Calculated properties

Crystal	Space group	Method	Remark	Result
I4/mmm In(101) on I41/a BaWO4(101), fit 3	-	r2SCAN+rVV10 with HSE06 band edges	this method failed a lab check: a barrier's change between two metals on one substrate	electron barrier 2.00 eV; hole barrier 4.21 eV
orthorhombic SrGd2O4 (001) with a cubic ZnSe (110) overlayer	-	r2SCAN+rVV10 with HSE06 band edges	4f levels left out	valence offset (film less substrate) 1.06 eV; conduction offset (film less substrate) -1.68 eV
NiPW	P-62m, hexagonal	DFT-r2SCAN	-	net moment 0.0 μB per atom
β-Al0.25Ga1.75O3/β-AlIn0.5Ga0.5O3 on β-AlIn0.5Ga0.5O3(−201)	-	a dielectric-dependent hybrid with spin–orbit coupling	-	electron barrier from the first layer into the second 0.244 eV; calculated first layer's gap 5.03 eV; calculated second layer's gap 5.14 eV
hexagonal Pd2Si (11-21) on a tetragonal SnO2 (101) substrate	-	r2SCAN+rVV10	-	shortest distance across 1.69 Å; interface dipole -0.800 eV
cubic Fe4N (100)/zinc-blende AlSb (100), fit 2	-	r2SCAN+rVV10 with HSE06 band edges	this method failed a lab check: a barrier's change between two metals on one substrate	electron barrier 1.15 eV; hole barrier 0.404 eV
Fm-3m NaF(100) on P-4m2 AlInP2(100) [zincblende (110)], fit 2	-	r2SCAN+rVV10	-	work of separation 0.546 J/m²; shortest distance across 1.79 Å; interface dipole -2.65 eV
cubic LaS (100) on a cubic Pd3Sn (100) substrate, fit 2	-	r2SCAN+rVV10	-	work of separation 2.71 J/m²; shortest distance across 3.00 Å; contact potential -2.86 eV